Crystal & Symmetry & Method & Enthalpy of formation [eV atom⁻¹] \\
\hline
orthorhombic Cd$_{3}$ZnS$_{4}$ & Cmmm, No. 65 & AM05 & -0.6 \\